Calculated properties

Within HSE06 hybrid DFT, a defect pair of silver on the zinc site and nitrogen on the oxygen site in wurtzite zinc oxide (charge +3, spin 1/2, about Cs symmetry, nucleus: Zn with 3 O at 1.89 to 1.90 Å, 2.55 Å from the atom with the most spin) (remark: the isotropic part lacks core polarization) is found to have a ⁶⁷Zn isotropic hyperfine interaction A<sub>iso</sub> of -2.29 MHz and a b(⁶⁷Zn) (hyperfine convention A∥ = a + 2b) of 0.57 MHz.